DFT results

Task: estimate the HSE06+D3(BJ) result for Hf2TiS5Se [P3m1] (lattice fixed to that of Hf2SnS5Se).
Answer: photon energy at which the absorption coefficient reaches 10 μm⁻¹ 2.253 eV, optical reflectivity at a wavelength of 589 nm 29.96 %, refractive index n (λ = 589 nm) 3.378, extinction coefficient at 589 nm 0.355, refractive index n (λ = 193 nm) 2.295 and extinction coefficient at 193 nm 1.489

Q: What does PBEsol give for LiAgAl2Sn2Se8 [Imm2] (uniaxial strain ε = +0.5% along [001])?
A: The photon energy at which the absorption coefficient reaches 10 μm⁻¹ is 2.114 eV, the optical reflectivity at a wavelength of 589 nm is 29.54 %, the refractive index n (λ = 589 nm) is 3.310, the extinction coefficient at 589 nm is 0.465, the refractive index n (λ = 193 nm) is 1.613 and the extinction coefficient at 193 nm is 2.127.

Task: estimate the DD-RSH-CAM result for CuC4N6 [P42/mnm].
Answer: calculated bandgap energy 7.2 eV

Q: What does PET-MAD-S 1.6 (machine-learned potential) give for SnGe8C7 [P3m1] (remark: doubtful: it includes the strain energy of another functional's geometry)?
A: The formation energy per atom is 0.8 eV per atom.

Task: estimate the r2SCAN result for Rb2LaReN4 [I-4] (lattice fixed to that of K2LaReN4).
Answer: effective mass of electrons 0.74 mₑ

Task: estimate the PET-OMat-S (machine-learned potential) result for MoIrCu2Al2 [Fmm2].
Answer: GH 34.45 GPa, E_Hill 96.70 GPa, Voigt-Reuss-Hill Poisson ratio ν_VRH 0.403, isotropic aggregate VP 4.815 km/s, shear sound speed (polycrystalline) 1.937 km/s and Debye temperature from elastic constants 270.1 K

Q: What does PBEsol give for Ti2Ir [I4/mcm]?
A: The DOS near EF (about ±0.2 eV) is 1.381 states/eV per atom.

Q: What does r²SCAN+SOC give for fluorite-type PtSn2 (under biaxial strain of +1.5% in the (111) plane)?
A: The DOS near EF (about ±0.2 eV) is 0.329 states/eV per atom, the average Fermi velocity is 8.349 10⁵ m/s, the E(ε) − E(0) is 4.109 meV/atom and the avg. in-plane stress (+ = tension) is 1.955 GPa.

Task: estimate the r2SCAN result for YGaBr6 [Fm-3m].
Answer: effective mass of electrons 0.28 mₑ

Task: estimate the PET-OMAD-S+D3(BJ) (machine-learned potential) result for ordered GaTe0.5Se0.5 [P-3m1].
Answer: minimum optical phonon frequency ω_min at the Γ point (imaginary modes negative) 23.80 cm^-1

Task: estimate the HSE06 result for ordered SnSe0.75S0.25 [C2].
Answer: formation energy per atom -0.2 eV per atom

Task: estimate the optB88-vdW result for Hf2Rh2GaAl [P-6m2].
Answer: DOS near EF (about ±0.2 eV) 0.715 states/eV per atom

Task: estimate the PBEsol result for BaTiP2 [R-3m].
Answer: DOS near EF (about ±0.2 eV) 0.283 states/eV per atom, average Fermi velocity 5.026 10⁵ m/s, GH 40.16 GPa, E_Hill 102.5 GPa, single-crystal elastic constant C11 118.3 GPa and single-crystal elastic constant C12 37.54 GPa

Q: What does SCAN give for AgCd2InS4 [Cm]?
A: The formation energy per atom is -0.7 eV per atom.

Q: What does r2SCAN give for CaBeSe2 [I-42d]?
A: The ρ is 3.872 g cm⁻³, the mean NN distance is 2.410 angstrom, the cell parameter a is 6.593 angstrom, the c-axis length is 8.170 angstrom and the mean Ca-site bond distance (CN = 4) is 2.906 angstrom.

Task: estimate the rVV10 result for Bi2SbGaS6 [R3m].
Answer: formation energy per atom -0.5 eV per atom

Task: estimate the MACE-MPA-0 (machine-learned potential) result for SrNiMnGe2 [I-4m2].
Answer: bulk modulus B0 68 GPa

Task: estimate the BLYP result for Hf2NbGa2 [P4/mbm] (lattice fixed to that of Ta2NbGa2).
Answer: DOS near EF (about ±0.2 eV) 0.779 states/eV per atom

Task: estimate the r²SCAN+D3(BJ) result for C2N4O4Te3 [C2/c].
Answer: cell volume per atom 18 Å³ per atom

Task: estimate the PBEsol result for ScCr2AlO6 [R3].
Answer: minimum optical phonon frequency ω_min at the Γ point (imaginary modes negative) 228.3 cm^-1

Q: What does SG4 give for ZnHg2STe2 [P3m1]?
A: The GH is 13.45 GPa, the E_Hill is 36.76 GPa, the single-crystal elastic constant C11 is 61.23 GPa, the single-crystal elastic constant C12 is 35.22 GPa, the single-crystal elastic constant C13 is 34.57 GPa and the single-crystal elastic constant C33 is 86.14 GPa.

Task: estimate the PET-OMat-S (machine-learned potential) result for Fe5Pt6Co [Cmmm].
Answer: formation energy per atom -0.2 eV per atom

Q: What does HSE06 give for 4H-ZnS?
A: The calculated bandgap energy is 3.3 eV.
In the lab, it shows a band gap of 3.85 eV (4H).

Q: What does HSEsol give for RuNi2Cu3 [Pm] (+2% biaxial strain in the (010) plane)?
A: The calculated bandgap energy is 0.0 eV.

Q: What does EAM (force field) give for Ta5W3 [Im-3m]?
A: The minimum optical phonon frequency ω_min at the Γ point (imaginary modes negative) is 84.37 cm^-1.

Q: What does PBEsol give for CoAuAgSn2 [P3m1] (collinear AFM, moments changing sign from one (10-10) plane to the next)?
A: The DOS near EF (about ±0.4 eV) is 0.450 states/eV per atom, the maximum site-projected spin moment is 0.002 μB and the energy relative to the ferromagnetically initialized state is 0.39 meV per Co atom.

Task: estimate the PBEsol result for PbZrO3 [P4mm].
Answer: hole effective mass (harmonic mean over directions) 0.564 mₑ

Task: estimate the HSE06 result for ordered Ga0.5Al0.5Sb [P-4m2] (P-4m2 site ordering, fraction of unlike pairs = 67%).
Answer: calculated bandgap energy 1.1 eV

Task: estimate the r2SCAN result for Ir3Te4 [R-3m] (under biaxial strain of +0.8% in the (11-20) plane).
Answer: DOS near EF (about ±0.2 eV) 0.890 states/eV per atom, E(ε) − E(0) 0.595 meV/atom and avg. in-plane stress (+ = tension) 0.523 GPa

Q: What does rMS-RPBEl give for Ba2PdSe [R-3m]?
A: The hole effective mass (harmonic mean over directions) is 0.460 mₑ.

Task: estimate the PBEsol result for ScNi3Si2 [P6/mmm].
Answer: cell volume per atom 13 Å³ per atom

Task: estimate the r2SCAN result for ZrCuAl [Imma] (+3% uniaxial deformation along [010], cell otherwise fixed).
Answer: DOS near EF (about ±0.2 eV) 1.100 states/eV per atom, E(ε) − E(0) 10.11 meV/atom and uniaxial normal stress (compression negative) 6.543 GPa